When Al1 Mo1 Nb1 Ti1 (P4mm) is calculated with DFT-r2SCAN, the EFG V$_{zz}$ (Ti) is -0.41 ×10²¹ V/m², the asymmetry parameter η of the Ti EFG tensor is 0.00, the size of the Ti NMR quadrupolar coupling C$_Q$ is 2.45 MHz, the highest NQR transition frequency for Ti is 0.524 MHz, the EFG V$_{zz}$ (Nb) is -0.97 ×10²¹ V/m² and the asymmetry parameter η of the Nb EFG tensor is 0.00.

When Ga2 Hf2 Mg1 (P4/mbm) is calculated with DFT-r2SCAN, the ω$_p$ is 2.36 eV, the root-mean-square Fermi velocity is 3.45 ×10⁵ m/s, the electrical resistivity times electron MFP is 32.7 ×10⁻¹⁶ Ω m², the smallest principal plasma frequency is 2.34 eV, the largest principal plasma frequency is 2.40 eV and the ρλ product along the best axis is 31.6 ×10⁻¹⁶ Ω m².

When Al2 Ni3 Pd1 Ti2 (P$\bar{4}$m2) is calculated with DFT-r2SCAN, the distance between the nearest titanium and nickel atoms is 2.53 angstrom, the distance between the nearest nickel and aluminum atoms is 2.56 angstrom and the distance between the nearest palladium and aluminum atoms is 2.60 angstrom.

We ran DFT-r2SCAN on Al1 Ba1 Cu1 (Pnma) and found that its size of the Cu NMR quadrupolar coupling C$_Q$ is 19.1 MHz, its highest NQR transition frequency for Cu is 11.0 MHz, its EFG V$_{zz}$ (Al) is 2.35 ×10²¹ V/m², its asymmetry parameter η of the Al EFG tensor is 0.29, its size of the Al NMR quadrupolar coupling C$_Q$ is 8.32 MHz and its highest NQR transition frequency for Al is 2.46 MHz.